{"formula": "HfZrO4", "sg": "Pc", "case": "Sb atom occupying a Hf lattice site, net spin 0 μB at charge -3 and 1 μB at charge -4, in a metastable form at charge -4", "xc": "DFT-HSE06", "remark": "one charge is never the lowest (negative U); the same atoms are lower as another defect", "mass-weighted displacement ΔQ between charge states -3 and -4 [amu^½ Å]": 4.18, "peak atomic displacement for the -3/-4 charge-state pair [Å]": 0.27}
{"formula": "wurtzite GaN", "case": "Zn–vacancy complex (Zn_Ga–V_N), net spin 0 μB at charge +2 and 1 μB at charge +1", "xc": "DFT-r2SCAN", "remark": "one charge is never the lowest (negative U)", "mass-weighted displacement ΔQ between charge states +2 and +1 [amu^½ Å]": 3.94, "peak atomic displacement for the +2/+1 charge-state pair [Å]": 0.26}
{"formula": "beta-Si3N4", "case": "Ge–Hf complex (Ge_Si–Hf_Si), net spin 0 μB at charge 0 and 1 μB at charge -1", "xc": "DD-r²SCAN", "remark": "one charge is never the lowest (negative U); the pair isn't bound at some charges", "mass-weighted displacement ΔQ between charge states 0 and -1 [amu^½ Å]": 2.40, "peak atomic displacement for the 0/-1 charge-state pair [Å]": 0.14}
{"formula": "interstitial O near the interface of Al2O3 on cation-terminated In0.5Ga0.5As(001)", "case": "0.7 Å into the In0.5Ga0.5As from interface 2, the lower cation-terminated (001) face of In0.5Ga0.5As against Al2O3, bonded to 1 As + 1 In at charge +2, bonded to 1 Al + 1 Ga + 1 In at charge -2", "xc": "DFT-HSE06", "remark": "one site in one model; includes a wider rearrangement of the stack; the defect moves or rebonds away from this site; a charge may be bound only by the small cell; its depth differs with its charge; this method missed its lab check; includes rebonding", "mass-weighted displacement ΔQ between charge states 0 and -2 [amu^½ Å]": 25.2}
{"formula": "MgO", "sg": "Fm-3m", "case": "Pb atom occupying a Mg lattice site, net spin 1 μB at charge +1 and 0 μB at charge 0", "xc": "DFT-HSE06", "mass-weighted displacement ΔQ between charge states +1 and 0 [amu^½ Å]": 1.04, "peak atomic displacement for the +1/0 charge-state pair [Å]": 0.09}
{"formula": "cubic diamond (C)", "case": "Be–O complex (Be_C–O_C), net spin 0 μB at charge 0 and 1 μB at charge -1", "xc": "DFT-r2SCAN", "mass-weighted displacement ΔQ between charge states 0 and -1 [amu^½ Å]": 1.46, "peak atomic displacement for the 0/-1 charge-state pair [Å]": 0.27}
{"formula": "wurtzite ZnO", "sg": "P63mc", "case": "Ga on Zn's site next to a vacancy of O, net spin 1 μB at charge +2 and 0 μB at charge +1", "xc": "DFT-r2SCAN", "remark": "one charge is never the lowest (negative U); the pair isn't bound at some charges; one charge would lose its carrier to a band", "mass-weighted displacement ΔQ between charge states +2 and +1 [amu^½ Å]": 6.10, "peak atomic displacement for the +2/+1 charge-state pair [Å]": 0.43}
{"formula": "diamond cubic Si", "case": "N–Sn complex (N_Si–Sn_Si), net spin 1 μB at charge 0 and 0 μB at charge -1", "xc": "DFT-r2SCAN", "mass-weighted displacement ΔQ between charge states 0 and -1 [amu^½ Å]": 2.24, "peak atomic displacement for the 0/-1 charge-state pair [Å]": 0.31}
{"formula": "m-HfO2", "case": "N–N complex (N_O–N_O), on the O site with 4 Hf neighbours at a mean 2.20 Å and the O site with 4 Hf neighbours at a mean 2.20 Å, net spin 1 μB at charge -1 and 0 μB at charge -2, in a metastable form at charge -2", "xc": "HISS", "remark": "one charge is never the lowest (negative U); the pair isn't bound at some charges", "mass-weighted displacement ΔQ between charge states -1 and -2 [amu^½ Å]": 2.94, "peak atomic displacement for the -1/-2 charge-state pair [Å]": 0.12}
{"formula": "4H-SiC", "sg": "P63mc", "case": "C–O complex (C_i–O_i), net spin 0 μB at charge +2 and 1 μB at charge +1", "xc": "HISS", "mass-weighted displacement ΔQ between charge states +2 and +1 [amu^½ Å]": 0.74, "peak atomic displacement for the +2/+1 charge-state pair [Å]": 0.08}
{"formula": "alpha-Al2O3", "sg": "R-3c", "case": "Si on Al's site next to interstitial H, net spin 1 μB at charge -1 and 0 μB at charge -2, in a metastable form at charge -1", "xc": "DFT-r2SCAN", "remark": "it has rearranged away from the named sites", "mass-weighted displacement ΔQ between charge states -1 and -2 [amu^½ Å]": 2.14, "peak atomic displacement for the -1/-2 charge-state pair [Å]": 0.29}
{"formula": "cubic CaF2", "case": "La atom occupying a Ca lattice site, net spin 0 μB at charge +1 and 1 μB at charge 0", "xc": "DFT-HSE06", "mass-weighted displacement ΔQ between charge states +1 and 0 [amu^½ Å]": 2.72, "peak atomic displacement for the +1/0 charge-state pair [Å]": 0.17}
{"formula": "zircon (ZrSiO4)", "case": "Zr vacancy, net spin 2 μB at charge +2 and 1 μB at charge +1", "xc": "DFT-HSE06", "mass-weighted displacement ΔQ between charge states +2 and +1 [amu^½ Å]": 2.38, "peak atomic displacement for the +2/+1 charge-state pair [Å]": 0.18}
{"formula": "wurtzite AlN", "sg": "P63mc", "case": "Sc–H complex (Sc_Al–H_i), net spin 0 μB at charge +1 and 1 μB at charge 0, in a metastable form at charge +1", "xc": "DFT-r2SCAN", "remark": "one charge is never the lowest (negative U)", "mass-weighted displacement ΔQ between charge states +1 and 0 [amu^½ Å]": 2.43, "peak atomic displacement for the +1/0 charge-state pair [Å]": 1.04}
{"formula": "sinoite (Si2N2O)", "case": "O-on-N antisite defect, net spin 1 μB at charge 0 and 0 μB at charge -1, in a metastable form at charge -1", "xc": "DFT-r2SCAN", "remark": "one charge is never the lowest (negative U)", "mass-weighted displacement ΔQ between charge states 0 and -1 [amu^½ Å]": 2.07, "peak atomic displacement for the 0/-1 charge-state pair [Å]": 0.32}
{"formula": "interstitial O defect in the near-interface region of an amorphous Al2O3/monolayer MoS2 stack", "case": "2.1 Å into the amorphous Al2O3 from interface 1, bonded to 1 Al + 1 O at charge +2, bonded to 2 Al + 1 H at charge -2", "xc": "HSE06+D3(BJ)", "remark": "one site in one model; one charge is only metastable; the glass itself may hold the carrier; its depth differs with its charge; this method missed its lab check; includes rebonding", "mass-weighted displacement ΔQ between charge states +1 and 0 [amu^½ Å]": 13.3}